Computed values

formula	space group	case	method	remark	E_form [eV]
Al₂Ag₃Au₃	P6̄2m, #189	neutral antisite Au on the Ag sublattice, 24-atom cell, from the pure elements	DFT-r2SCAN	-	0.00
AuMoZr₂	P4/mmm, #123	neutral Mo-site vacancy, 32-atom cell, from the pure elements	DFT-PBEsol	-	1.48
Hf3S4Te2	P-3m1	neutral Te-on-Hf antisite (3-fold site), 36-atom cell, from the pure elements	N12	doubtful: it includes the strain energy of another functional's geometry	3.91
Ga₃InBa₂Ge₄	P4̄m2, #115	neutral Ge-site vacancy (site 3 of 3), 30-atom cell, from the pure elements	DFT-r2SCAN	-	1.06
HfZr3S4Se4	P3m1	neutral Se vacancy (next to 1 Hf and 2 Zr), 36-atom cell, from the pure elements	rVV10	-	2.79
Al₂Ni₂PtRu	P4mm, #99	neutral antisite Pt on the Al sublattice (8-fold site), 24-atom cell, from the pure elements	PET-OMat-S (machine-learned potential)	-	0.79
Ga₄Ir₂Sc	R3̄m, #166	neutral antisite Ir on the Ga sublattice (10-fold site), 49-atom cell, from the pure elements	DFT-HSE06	doubtful: it includes the strain energy of another functional's geometry	0.88
Pd₃HfSc₂Ge₃	Amm2, #38	neutral Ge-site vacancy (next to 2 Hf, 3 Pd and 4 Sc), 36-atom cell, from the pure elements	DFT-HSE06	doubtful: it includes the strain energy of another functional's geometry	3.01
Ni₅PtFe₆	Cmmm, #65	neutral Fe-site vacancy (next to 4 Fe, 7 Ni and 1 Pt), 36-atom cell, from the pure elements	DFT-PBEsol	-	2.00
Zr4GeSi	P4/mcc	neutral Kr interstitial, 24-atom cell, from the pure elements	PET-OMat-S (machine-learned potential)	-	6.05
AuNi₄Ti	F4̄3m, #216	neutral H interstitial defect, 24-atom cell, from the pure elements	PET-OMat-S (machine-learned potential)	-	0.22
Ga₂In₂PAs₃	Pm, #6	neutral In-site vacancy (site 3 of 4), 32-atom cell, from the pure elements	DFT-PBEsol	doubtful	3.07